First-principles data

[PET-OMat-S (machine-learned potential)] cubic CoFe (110) (space group No. 221), film thickness 11.7 Å: surface energy = 2.31 J/m2
[DFT (r2SCAN)] orthorhombic BiIO2Sr (100) (space group No. 63), film thickness 5.9 Å: surface energy = 0.73 J/m2
[PET-OMat-S (machine-learned potential)] bcc potassium (001), film thickness 15.6 Å: surface energy = 0.08 J/m2; vs lab value: K (bcc, Im-3m): mean surface energy = 0.149 J/m²
[DFT (r2SCAN)] ZrVWC2 (space group R3m), (11-20) surface, 9.3 Å film (remark: doubtful: it includes the strain energy of another functional's geometry): surface energy = 2.96 J/m2
[PET-OMat-S (machine-learned potential)] trigonal Hf2N2Se (10-11) (space group No. 164), film thickness 5.6 Å: surface energy = 1.65 J/m2
[DFT (r2SCAN)] monoclinic BeCd4Se2Te3 (010) (space group No. 8), film thickness 8.7 Å: surface energy = 0.28 J/m2
[DFT (PBEsol)] Ti2InN3 (space group P-3m1), (10-10) surface, 10.6 Å film: surface energy = 1.56 J/m2
[PET-MAD-S 1.6 (machine-learned potential)] trigonal cesium hexafluorostannate (11-20) (space group No. 164), film thickness 12.6 Å: surface energy = 0.34 J/m2
[SevenNet-l3i5 (machine-learned potential)] cubic H6Na2Pt (110) (space group No. 225), film thickness 5.1 Å: surface energy = 0.18 J/m2
[SevenNet-l3i5 (machine-learned potential)] rutile ruthenium dioxide (100), film thickness 8.9 Å: surface energy = 1.42 J/m2
[DFT (PBEsol)] monoclinic GeSiTi (001) (space group No. 13), film thickness 6.3 Å: surface energy = 1.84 J/m2
[PET-OMat-S (machine-learned potential)] AlB2-type yttrium diboride (11-20) (space group No. 191), film thickness 9.8 Å: surface energy = 1.88 J/m2
[SevenNet-l3i5 (machine-learned potential)] hcp Cu (space group P63/mmc), (10-10) surface, 6.6 Å film: surface energy = 1.40 J/m2; vs lab value: Cu (Fm-3m): mean surface energy = 1.65 J/m²
[DFT (PBEsol)] rock-salt yttrium nitride (110), film thickness 10.3 Å: surface energy = 2.29 J/m2
[DFT (PBEsol)] orthorhombic titanium monoselenide (010) (space group No. 62), film thickness 6.8 Å: surface energy = 1.19 J/m2
[DFT (PBEsol)] tetragonal ordered PbS0.5Se0.5 (110) (space group No. 123), film thickness 6.0 Å: surface energy = 0.19 J/m2
[vdW-DF-cx] rhombohedral BiLi2NbO6 (11-20) (space group No. 148), film thickness 5.1 Å (remark: doubtful: it includes the strain energy of another functional's geometry): surface energy = 1.02 J/m2
[PET-MAD-S 1.6 (machine-learned potential)] orthorhombic CN2Nb3 (010) (space group No. 38), film thickness 13.7 Å: surface energy = 3.02 J/m2
[rSCAN] monoclinic Ge2Sc2SeTe4 (010) (space group No. 8), film thickness 11.5 Å (remark: doubtful: it includes the strain energy of another functional's geometry): surface energy = 0.16 J/m2
[SevenNet-l3i5 (machine-learned potential)] WTiN2 (space group P-3m1), (10-10) surface, 4.9 Å film: surface energy = 1.06 J/m2
[DFT (PBE)] trirutile magnesium tantalate (001), film thickness 9.3 Å: surface energy = 1.83 J/m2
[DFT (PBE)] trigonal AlN3Sc2 (10-10) (space group No. 164), film thickness 8.1 Å: surface energy = 2.91 J/m2
[DFT (r2SCAN)] PbSnS2 (space group Amm2), (010) surface, 10.2 Å film: surface energy = 0.37 J/m2
[DFT (LDA)] trigonal ordered Cd0.5Zn0.5Te (11-20) (space group No. 156), film thickness 4.4 Å: surface energy = 0.29 J/m2